heterobilayer of InSe stacked on polar α-In2Se3, (1×1)/(1×1) heterostructure, polar layer lattice-matched by strain, upon switching its polarization from away from to toward InSe / HSE06 on r2SCAN+rVV10 geometries (remark: not checked against measurements) / atom-averaged electrostatic potential shift, InSe minus polar layer: 1.346 V
HfZrO4 (Pc), vacancy–hydrogen defect pair (Va_O–H_i), polar orthorhombic phase, Hf and Zr in alternate (001) planes, charge -2, spin 1/2, on the O site with 1 Hf and 2 Zr at a mean 2.11 Å, about C1 symmetry, nucleus: Hf with 1 H at 2.02 Å and 6 O at 2.03 to 2.19 Å, 3.7 Å from the atom with the most spin / r2SCAN on HSE06 geometries (remark: hardly checked against measurements for such a metal; the isotropic part lacks core polarization) / isotropic hyperfine coupling constant of ¹⁷⁷Hf: 17.0 MHz / ¹⁷⁷Hf anisotropic hyperfine parameter b (A∥ = a + 2b): 1.42 MHz
hydroxylated (-111) surface of monoclinic HfO2 with terminal and bridging OH coverages of 2.3 and 2.3 nm⁻², respectively, reaction HfCl4 → HfCl3* + Cl*, 1.31 nm² supercell, gas pressure 10 Pa / transition-state theory on r2SCAN+rVV10 (remark: this method missed its lab check on sticking probabilities; a higher saddle may lie on the way; other bonds change too) / log10 of the pre-exponential factor for the reaction from the adsorbed state in s⁻¹ at 250 °C: 12.4 / log10 of the rate constant from the adsorbed state in s⁻¹ at 250 °C: 8.8
gas-phase dissociative electron attachment e⁻ + Co(CO)(NO)(CNMe) → Co(CO)(CNMe)⁻ + NO, CNMe: methyl isocyanide / r2SCAN-D4//ωB97X-D3(BJ) (remark: not checked against measurements; a ground state's spin is unsure) / thermochemical threshold Eth(0 K): 1.55 eV
monoclinic Hf0.5Zr0.5O2 of space group P21/c doped with Y (6.25% of cation sites) and Gd (6.25% of cation sites), compensated by vacancies on 3.12% of O sites, σ = 0, single SQS configuration, Hf14Zr14Y2Gd2O62 / HSE06 / mean static dielectric constant at fixed strain: 18.0 / minimum principal value of the static relative permittivity tensor at fixed strain: 15.8 / intermediate principal value of the clamped static dielectric tensor: 18.4 / highest principal static k value at fixed strain: 19.9
O interstitial in 2:1:1 (In:Ga:Zn) amorphous In-Ga-Zn oxide, at a site where it rests at charge 0 as a peroxide ion, with O bonded to In at 2.25 Å, In at 2.38 Å, In at 2.43 Å, and O bonded to In at 2.27 Å, Ga at 2.34 Å, In at 2.47 Å / HSE06 (remark: a learned potential made the glass; not checked against measurements, and a related check on crystals missed; one site in one model; includes a lasting rearrangement of the glass) / E(0/-2) - E_VBM: 1.59 eV
gaseous GaMe2Et, name: ethyldimethylgallium / B2GP-PLYP-D3(BJ)//ωB97X-D3(BJ) / vertical IE: 9.07 eV
interstitial N2 in an amorphous In–Ga–Zn oxide with atomic ratio In:Ga:Zn = 1:1:2, charge 0, as an N2 molecule, with N bonded to no metal, and N bonded to Zn at 2.49 Å / r²SCAN (remark: a learned potential made the glass) / d(N–N): 1.098 Å / maximum harmonic wavenumber ν̃_max of the defect atoms, host held fixed: 2331 1/cm / ⟨q_Bader⟩ of those N atoms: -0.07 e
β-Si3N4(0001) with 6.0 OH and 6.0 NH per nm², reaction O-H* + Ru(tmm)(CO)3 → O-Ru(CO)3(tmm·H)* (Ru(tmm)(CO)3 = tricarbonyl(trimethylenemethane)ruthenium) at a full inhibitor layer of (dimethylamino)trimethylsilane (bound by SiMe3(NMe2) + H* → SiC3H9* + C2H7N; 2.0 per nm²), 1.50 nm² cell, gas at 10 Pa / transition-state theory on HSE06-D3(BJ)//r2SCAN+rVV10 (remark: not checked against measurements; no saddle was found; the product can fall back, so it assumes a further step that takes 1 s; the products lie above the transition state; the slab has a lower form; with estimated vibrations) / log10 of the net turnover frequency in s⁻¹ at 150 °C, neglecting competing reactions: -36.4 / log10 of the net turnover frequency in s⁻¹ at 250 °C, neglecting competing reactions: -32.2 / log10 of the net turnover frequency in s⁻¹ at 350 °C, neglecting competing reactions: -29.3
the gas-phase dissociative ionization e⁻ + (SiMeCl2)2 → CH3SiCl2SiCl2⁺ + CH3 + 2 e⁻, parent molecule: 1,1,2,2-tetrachloro-1,2-dimethyldisilane / B2GP-PLYP-D3(BJ)//ωB97X-D3(BJ) (remark: not checked against measurements) / thermochemical threshold Eth(0 K): 10.99 eV
gas-phase reaction As(SiMe3)Cl2 → AsCl2 + SiMe3 / ωB97M(2)//PBE0-D3(BJ) / bond-breaking enthalpy at 298 K: 272.1 kJ mol⁻¹
AlN(0001) with θ(NH2) = 0.75 and θ(NH3) = 0.25 per top-layer Al atom, bis(cyclopentadienyl)ruthenium adsorbed, surface cell area 1.00 nm² / transition-state theory on rev-vdW-DF2//r2SCAN+rVV10 (remark: not checked against measurements; the polar slab has an unscreened field) / Arrhenius activation energy for molecular desorption (250 °C): 0.35 eV / log10 of the rate coefficient for molecular desorption in s⁻¹ at 150 °C: 12.0 / log10 of the rate coefficient for molecular desorption in s⁻¹ at 250 °C: 12.8
gas-phase dissociative electron attachment e⁻ + 1,3-C4F6 → CF2CFCFCF + F⁻, parent molecule: hexafluoro-1,3-butadiene / ωB97M-V//ωB97X-D3(BJ) (remark: not checked against measurements) / thermochemical threshold Eth(0 K): 2.22 eV
isolated neutral Ga–Bi diatomic system, most stable electronic state found, E = 0 for the dissociated atoms / scalar-relativistic MP2 (remark: not checked against measurements; lacks spin-orbit coupling, which matters here) / interaction energy ΔE_int at 1.1 Å: 133.3 eV / interaction energy ΔE_int at 1.2 Å: 83.91 eV / interaction energy ΔE_int at 1.3 Å: 53.30 eV / interaction energy ΔE_int at 1.4 Å: 33.97 eV / interaction energy ΔE_int at 1.5 Å: 21.52 eV / interaction energy ΔE_int at 1.6 Å: 13.40 eV
amorphous-phase Ga2O3, O atom (neighbours Ga at 1.86 Å (which has 4 O), Ga at 1.93 Å (3 O), Ga at 1.96 Å (6 O); 3.17 Å from the defect) at interstitial H (charge 0; as a hydroxyl; nearest metals Ga at 2.4 Å, Ga at 2.6 Å, Ga at 2.6 Å, Ga at 3.2 Å and Ga at 3.2 Å) / r²SCAN (remark: not checked against measurements; a learned potential made the glass; this form is never the stable one in HSE06) / contact hyperfine parameter for O-17: -126 MHz / principal value of A(¹⁷O) with the smallest magnitude: -115 MHz / ¹⁷O HFC tensor principal value of intermediate magnitude: -115 MHz / ¹⁷O hyperfine coupling Azz (largest-magnitude principal value): -148 MHz
oxidative addition reaction MoI4 + SiH4 → MoH(SiH3)I4 in the gas phase / ωB97X-D3(BJ) (remark: a species has a lower, rearranged form) / reaction entropy change ΔS at 298 K and a pressure of 1 bar: -141.3 J/(mol K) / zero-point energy difference (products minus reactants): 8.0 kJ mol⁻¹
hydroxylated α-Al2O3(0001) surface with 15.3 bridging OH groups per nm², surface O atom (bonded to Al, and to Si of the adsorbate; 0.5 Å above the adsorbate-free surface's top heavy atom) beside intact adsorbed Si2Cl6, surface coverage 0.73 nm⁻² / r2SCAN ΔSCF on r2SCAN+rVV10 geometries (remark: its lab check passed, but had no case like this; partly dissociated, with a bond stretched by over 18%; a bond of the surface opens) / O 1s XPS peak position on a binding-energy scale zeroed at the adsorbate-free surface's vacuum level and calibrated with one measured line: 534.71 eV / O 1s binding energy shift relative to the substrate peak: 0.47 eV / O 1s core-level shift excluding final-state screening, relative to the same line of the substrate: 0.59 eV / final-state (screening) contribution to the O 1s binding energy shift from the substrate line: -0.12 eV
m-ZrO2, germanium on the zirconium site, charge -1, spin 1/2, about C1 symmetry, nucleus: O with 1 Ge at 1.87 Å and 2 Zr at 2.11 to 2.12 Å, 1.87 Å from the atom with the most spin / r2SCAN on HSE06 geometries (remark: this charge is never the stable one) / e²qQ/h for ¹⁷O: -3.08 MHz / integrated spin magnetization in the atom's Voronoi volume: 0.057 electrons
elementary step CoCl2* → CoCl* + Cl* at the Co/Si-terminated (100) surface of CoSi / rev-vdW-DF2 (remark: this method missed its lab check) / transition-state energy relative to the adsorbed reactant: 0.65 eV / ETS relative to the gas-phase reactant: -3.33 eV
bare Pt(111), reaction Mo(NMe2)4 → Mo(NMe2)3* + NMe2* (Mo(NMe2)4 = tetrakis(dimethylamido)molybdenum), 1.07 nm² cell, gas at 10 Pa / transition-state theory on rev-vdW-DF2//r2SCAN+rVV10 (remark: this method missed its lab check on sticking probabilities; a higher saddle may lie on the way; crowded by its periodic images; its electronic state is in doubt; other bonds change too) / log10 of the rate constant from the adsorbed state in s⁻¹ at 250 °C: 7.2
Cu(100) with its terrace covered by 1.0 H per nm², etch step *Cu + *H → CuH(g) (the Cu is an adatom, and takes H from the terrace), 1.01 nm² supercell / rev-vdW-DF2//r2SCAN+rVV10 (remark: not checked against measurements) / reaction energy including product desorption: 2.58 eV / reaction energy with the adsorbed products as the final state: 0.15 eV / E_des(product): 2.43 eV
the reaction Al(CH3)2* → Al(CH3)* + CH3* on Rh(111) / harmonic transition-state theory on r2SCAN+rVV10//rev-vdW-DF2 (remark: the same calculation in rev-vdW-DF2 missed its lab check on barriers; no saddle was found on the path; the slab's lower magnetic state isn't used) / log10 of the forward rate constant in s⁻¹ at 200 °C: 12.9 / log10 of the forward rate constant in s⁻¹ at 300 °C: 13.0 / log10 of the forward rate constant in s⁻¹ at 400 °C: 13.0 / log10 of the reverse rate coefficient in s⁻¹ per surface site at 300 °C, for unit coverages of the reacting species: 10.6
aqueous [MnO4]²⁻, tetrahedral, doublet / ωB97M-V/SMD//B3LYP-D4 with no outer waters / Mn charge in Knizia's intrinsic atomic orbital scheme: 1.52 e / mean intrinsic atomic orbital (IAO) charge per oxo group: -0.88 e / spin population on Mn: 0.93
pristine Mo(110), C atom (in C2H5; bonded to 2 H and C, and to 3 Mo of the surface) of reacted AlEt3 (split into C4H10Al (on Mo) and C2H5 (on Mo)), surface coverage 0.89 nm⁻² / RPBE ΔSCF on r2SCAN+rVV10 geometries (remark: its lab check passed, but had no case like this; other products may be lower) / binding energy Eb of the carbon 1s level with respect to the Fermi energy after calibration to one experimental line: 284.77 eV
amorphous InGaZnO_x (In/Ga/Zn molar ratio 1/2/1), O atom (bonded to 1 In and 2 Zn; 2.78 Å from the defect) at an O vacancy (charge 0; the missing O was bonded to 1 Ga and 3 Zn; nearest metals Zn at 1.5 Å, Zn at 1.6 Å, Zn at 1.6 Å, Ga at 2.7 Å and In at 3.5 Å) / r²SCAN (remark: not checked against measurements; a learned potential made the glass; with the core hole its sign may differ) / initial-state O 1s core-level shift (CLS) from the mean O binding energy in the defect-free film: -0.77 eV / change in the atom's initial-state O 1s binding energy on introducing the defect: -0.04 eV
Sn single atom + V_Se(top) in free-standing 1T-PtSe2 monolayer / HSE06+rVV10 on r2SCAN+rVV10 geometries (remark: the same calculation in r2SCAN+rVV10 missed its lab check; may not be converged) / Eb at the lowest-energy site, relative to the free atom (positive = bound): 4.21 eV / saddle-point energy for permeation relative to the free atom: -2.37 eV / ΔE_min (ref. adatom on pristine sheet): -2.61 eV / energy relative to an adatom on the pristine sheet at the transition state for passing through: -0.77 eV
gas-phase reaction Ti(NMe2)3(acac) → Ti(NMe2)2(acac) + NMe2, acac: acetylacetonato / ωB97M(2)//PBE0-D3(BJ) (remark: not checked against measurements) / bond-breaking enthalpy at 298 K: 270.4 kJ mol⁻¹
amorphous-phase InGaZnO4, O atom (bonded to 2 In and 1 Ga; 3.68 Å from the defect) at interstitial H (charge +1; as a hydroxyl; nearest metals Zn at 2.4 Å, In at 2.7 Å, In at 2.9 Å, Zn at 2.9 Å and In at 2.9 Å) / HSE06 on r2SCAN geometries (remark: such values missed their lab check; a learned potential made the glass; includes a lasting rearrangement of the glass) / ¹⁷O QCC (C_Q): 5.24 MHz
the aqueous oxidation of the Ge-Ge bond of Ge(GeH3)3-GeH3 (a cluster model of germanium) by HO2⁻, 3 further explicit waters, etchant at 1 mol/L, multistep oxidation / PBE0-D3(BJ)/SMD//B3LYP-D4 (remark: this method missed its lab check) / Gibbs free energy of association of the separated reactants into the reactant complex at 25 °C: 16.3 kJ mol⁻¹ / free energy of the bond-cleaved intermediate (no replacement group bound) with respect to the isolated reactants at 25 °C: 69.7 kJ mol⁻¹ / Gibbs energy of the second transition state relative to the separated reactants (Ge-O forms and O-O breaks, 25 °C): 107.4 kJ/mol / G_rel of the product complex (25 °C, reference: infinitely separated reactants): -296.8 kJ mol⁻¹
pristine RuAl (110) facet, C atom (in C8H12Pt; bonded to 3 H and C) of reacted Pt(MeCp)Me3 (split into C8H12Pt (on Al and Ru), CH3 (on Al and Ru) and H (on Ru)), surface coverage 1.00 nm⁻² / r2SCAN ΔSCF on r2SCAN+rVV10 geometries (remark: its lab check passed, but had no case like this; other products may be lower) / binding energy Eb of the carbon 1s level with respect to the Fermi energy after calibration to one experimental line: 284.55 eV
Si2ON2 (Cmc2_1), palladium on the silicon site / HSE06 / nearest-neighbor Pd-O distance (charge state +1): 1.88 Å / displacement of Pd from the lattice site in charge state +1: 0.27 Å / nearest-neighbor Pd-O distance (charge state 0): 1.92 Å / displacement of Pd from the lattice site in charge state 0: 0.36 Å / nearest-neighbor Pd-O distance (charge state -1): 1.94 Å / displacement of Pd from the lattice site in charge state -1: 0.43 Å
gas-phase dissociative electron attachment e⁻ + SbH2(iPr) → SbH(iPr) + H⁻ / ωB97M-V//ωB97X-D3(BJ) (remark: not checked against measurements) / thermochemical threshold Eth(0 K): 2.02 eV